{"compound": "CaMg14Zr", "space_group": "P-6m2", "system": "neutral Ca_{Mg} defect (next to 2 Ca and 10 Mg), 32-atom host supercell", "method": "r2SCAN", "electronic density of states near the Fermi level (within about 0.4 eV) [states/eV per atom]": 0.527}
{"compound": "Ag2CuSnSe4", "space_group": "I-42m", "method": "LDA", "electronic density of states near the Fermi level (within about 0.4 eV) [states/eV per atom]": 0.483}